First-principles data

Within HSE06, C-alloyed polar Pca2₁ Hf0.5Zr0.5O2 with C on 6.25% of cation sites (stress-free, one quasi-random Hf15Zr15C2O64 cell) (remark: not checked against measurements) is found to have a theoretical E_g (counting any defect levels) of 5.44 eV. The reaction [C4H9O3P]H* + HfCp(NMe2)3 → [C4H9O3P]Hf(C5H5)(NMe2)2* + HNMe2 (HfCp(NMe2)3 = (cyclopentadienyl)tris(dimethylamido)hafnium) at a full inhibitor layer of butylphosphonic acid (bound by BuPO3H2 + OH* → PC4H10O3* + H2O; 3.3 per nm²), less one molecule per cell, on OH-terminated amorphous HfO2 (6.7 OH nm⁻²) (1.19 nm² cell, gas at 10 Pa) was studied in transition-state theory on optB88-vdW//r2SCAN+rVV10 (remark: not checked against measurements; from a constrained structure, not a true saddle; one patch of a glass that a learned potential made; with estimated vibrations), where its log10(k/s⁻¹) from the adsorbed state at 250 °C equals 4.2. Within ωB97M-V//ωB97X-D3(BJ), the gas-phase ion-pair formation e⁻ + nHexNH2 → CH3CH2CH2CH2CH2CH2NH⁺ (rearranged) + H⁻ + e⁻ (parent molecule: hexylamine) (remark: not checked against measurements) is found to have an E_th (thermochemical, 0 K) of 8.52 eV. gaseous SiF3(dmp) (name: (3-dimethylaminopropyl)trifluorosilane) was studied in PBE0-D3(BJ)//ωB97X-D3(BJ) (remark: not checked against measurements), where its VIE equals 9.64 eV and its adiabatic IP (cation undergoes rearrangement) equals 7.71 eV.